LiF surface with (100) orientation, ligand transfer F* + SiHCl3 → Cl* + SiHFCl2, which hands Cl to a top Li atom (originally bonded to 5 F), 1.18 nm² cell by r²SCAN+rVV10 (remark: not checked against measurements) → adsorption energy before reaction (negative if bound) -0.38 eV, reaction energy (from the separated reactants to the separated products) -0.22 eV, reaction energy (from the separated reactants to the adsorbed products, before desorption) -0.66 eV, desorption energy of the gaseous product 0.44 eV
monoclinic hafnium oxide (space group #14), sulfur–titanium complex (S_O–Ti_Hf), charge +1, spin 1/2, on the O site with 3 Hf at a mean 2.08 Å, about C1 symmetry, nucleus: S with 1 O at 2.27 Å, 1 Ti at 2.32 Å and 3 Hf at 2.49 to 2.87 Å, part of the defect and with the most spin by HSE (remark: this charge is never the stable one) → quadrupole coupling eQVzz/h of ³³S -31.8 MHz, field-gradient asymmetry η 0.20, net spin on the atom (in its Voronoi cell) 0.507 electrons, net s spin on the atom (in its PAW sphere) 0.016 electrons, net p spin on the atom (in its PAW sphere) 0.324 electrons, net d spin on the atom (in its PAW sphere) 0.006 electrons
bimolecular gas-phase insertion step SiF2 + YCl3 → Y(SiClF2)Cl2 by ωB97M-V//ωB97X-D3(BJ) (remark: this method missed its lab check on transition metals' reaction enthalpies; the bond is only partly broken in the product) → reaction enthalpy at 298 K -64.3 kJ/mol, Gibbs energy of reaction at 100 °C and 1 bar -6.0 kJ/mol, Gibbs energy of reaction at 200 °C and 1 bar 10.2 kJ/mol, Gibbs energy of reaction at 300 °C and 1 bar 26.3 kJ/mol, Gibbs energy of reaction at 400 °C and 1 bar 42.2 kJ/mol
BAs (F-43m) with Se replacing 1.56% of the As atoms (5.7×10²⁰ cm⁻³), periodic array of neutral dopants, at the undoped r2SCAN lattice, no spin-orbit coupling by LAK on r²SCAN geometries (remark: not checked against measurements) → band velocity relative to the undoped band's (corrected for the array's band folding, at the Fermi surface) 0.94, spectral weight kept by the unfolded band (at the Fermi surface) 78 %, share of the band on Se (at the Fermi surface) 6.3 %, share of the band on the replaced atom before doping (at the Fermi surface) 0.9 %